Simulation summary

## Sc2SBr2 in R-3m, no. 166
r²SCAN+rVV10 results
mass density: 4.13 g cm⁻³
E_hull (compound itself excluded from the hull): -39 meV per atom
atomisation energy per atom: 4.87 eV atom⁻¹
electronic density of states at the Fermi level N(EF): 0.38 per eV per atom

## MoSBr in F-43m
r²SCAN results
formation energy: -0.92 eV atom⁻¹

## CaMn3(P2O7)2 in P21/c
r²SCAN results
calculated Eg: 3.45 eV

## dimorphite (As4S3)
an optimally tuned hybrid (PBE-based, with a spin-orbit correction) results
calculated energy difference ΔEg between the smallest direct and fundamental band gaps using the optimally tuned (OT) hybrid: 0.07 eV

## Nb8Sr16PO24N7 in P2/m, no. 10
r²SCAN results
formation energy: -2.63 eV atom⁻¹

## URh2O6 in P42/mnm, no. 136
HSE06 results
magnetization M: 0.00 μB/atom

## ZnIr2Si in Fm-3m, no. 225
r²SCAN results
volume: 13.1 Å3/atom

## Sc2LaSi4 in Immm, no. 71
r²SCAN results
magnetization M: 0.00 μB/atom

## CoNb4Si (001) in P4/mcc, no. 124, without spin polarization
PBEsol results
specific surface energy: 2.79 J/m2

## CaPtCu in Imma
r²SCAN+rVV10 results
bulk modulus K: 117 GPa

## Zr5HfBC5 in C2/m, no. 12, without spin polarization
r²SCAN results
mass density: 7.39 g cm⁻³
atomisation energy per atom: 7.50 eV atom⁻¹
electronic density of states at the Fermi level N(EF): 0.223 per eV per atom

## B2 GaRu (221) in Pm-3m, no. 221
r²SCAN results
specific surface energy: 2.15 J/m2

## Co4Fe3Ge (113) in P4/mmm, no. 123
r²SCAN results
specific surface energy: 2.45 J/m2

## PbSrO2 in Pmmn, no. 59
HSE06 results
calculated direct band gap: 2.10 eV
calculated Eg^SOC: 2.07 eV

## HfZr4N4 in I4/m
r²SCAN+rVV10 results
magnetization M: 0.00 μB/atom

## Zr2Sr3O7 in I4/mmm, no. 139
a calculation of effective masses (r²SCAN on HSE06's structure, without spin-orbit coupling) results
electron effective mass in the lightest direction: 0.38 mₑ
maximum directional electron effective mass: 45.46 mₑ
conduction-band density of states effective mass: 1.08 mₑ
splitting between the lowest and next conduction bands at the conduction band minimum: 0.20 eV
smallest splitting between the lowest and next conduction bands near the conduction band minimum: 0.15 eV
absolute CBM offset between spin channels: 0.00 eV

## Sc3SnC in Pm-3m
r²SCAN results
mass density: 4.77 g cm⁻³
E_hull (compound itself excluded from the hull): -123 meV per atom
atomisation energy per atom: 5.49 eV atom⁻¹
electronic density of states at the Fermi level N(EF): 0.51 per eV per atom

## As2OS2 in P4/nmm, no. 129
r²SCAN+rVV10 results
magnetization M: 0.00 μB/atom

## Zn2SrRb2O4 in C2/m, no. 12
r²SCAN results
rigidity modulus: 24 GPa
tensile modulus: 63 GPa

## BiSb3Te6 in R3m, W on Sb's site
the study of a defect in HSE06 (in r²SCAN+rVV10's lattice) results
HSE06 donor charge transition level below the conduction band minimum: 0.47 eV

## Ni3ZrAs2 (201) in C2/m, no. 12, without spin polarization
r²SCAN+rVV10 results
specific surface energy: 1.54 J/m2

## BaPd3Zn2 in P6/mmm, (21-31) surface
r²SCAN results
vacuum work function: 3.30 eV

## Sn2P2S6 in R-3, no. 148
DD-r²SCANH with spin-orbit coupling results
calculated Eg: 2.22 eV

## TiPtSr2O6 in I4/m, no. 87
r²SCAN, harmonic results
lowest zone-centre optical mode frequency calculated with r2SCAN (negative if imaginary): -29 cm-1
max. phonon frequency at q = 0 (r2SCAN, without NAC): 806 cm-1
lowest r2SCAN vibrational frequency among modes that double the unit cell (negative for an imaginary mode): -26 cm-1
most negative vibrational frequency with the r2SCAN meta-GGA (0 if all frequencies are real): -29 cm-1
maximum phonon wavenumber at the r2SCAN level: 831 cm-1